Formula	Symmetry	Theory	Result
CdB2S4	I-4, #82	PBE	density 3.58 g/cm³; formation energy ΔEcp relative to the most competing phases 61 meV per atom; E_coh 4.07 eV atom⁻¹
RbKNiP2	Cmcm	HSE06	calculated Eg (direct) 2.02 eV
TmRh3Si2	Imma	r2SCAN	volume per atom 15.5 Å³/atom
Hf2NbB4N	P63/mmc, #194	PBEsol	PBEsol (∂P/∂T)_V at room temperature 4.45 MPa/K
Cs2(AsF6)F	P4/nmm, #129	r2SCAN	formation energy from the elements -2.60 eV atom⁻¹
Ca3Lu2Ge3	P63/mcm, #193	r2SCAN	volume per atom 25.7 Å³/atom
GdScTa2B6	Pmc21, #26	r2SCAN	K0 210 GPa
BiReO5	P21, #4	HSE06	calculated Eg (direct) 3.90 eV
Li2SrAuSb	I4mm, #107	r2SCAN	total magnetic moment per atom 0.00 μB per atom
TaRh2Zn	Fm-3m, #225	r2SCAN	calculated Eg 0.00 eV
Ta4AlGe	I422, #97	PBE	formation energy from the elements -0.26 eV atom⁻¹
cubic perovskite RbVF3	-	r²SCAN+rVV10	total magnetic moment per atom 0.00 μB per atom
Ag6Cr2O9	P-3m1, #164	r2SCAN	density 6.03 g/cm³; formation energy ΔEcp relative to the most competing phases 40 meV per atom; E_coh 3.88 eV atom⁻¹
Sc3Ni4Ge4	Immm, #71	r2SCAN	modulus of rigidity (G) 85 GPa; Young's modulus (Y) 213 GPa
Cr3MoS6	R-3, #148	r2SCAN	total magnetic moment per atom 0.00 μB per atom
Fr2TaOF5	P21/m, #11	r²SCAN+rVV10	volume per atom 19.6 Å³/atom